Computed values

C2Si3 (Imma) was studied in r2SCAN, where its distance from Si to its farthest first-shell neighbor equals 1.908 Å.